Compound  System  Method  Remark  W 4f7/2 core-level binding energy (CLBE, Fermi-level reference, aligned to one measured peak) [eV]  W 4f7/2 binding energy shift relative to the substrate peak [eV]
clean W(110)  surface W atom (bonded to 10 W, and to 2 C and Co of the adsorbate; 0.1 Å below the adsorbate-free surface's top heavy atom; one of 2 alike) beside the adsorbed product of the step CCTBA → CO* + C11H10Co2O5* (CCTBA dissociates at its Co-C bond), surface concentration Γ = 0.88 nm⁻²  PBEsol ΔSCF on r2SCAN+rVV10 geometries  its lab check passed, but had no case like this; the product may have lower forms  31.25  -0.15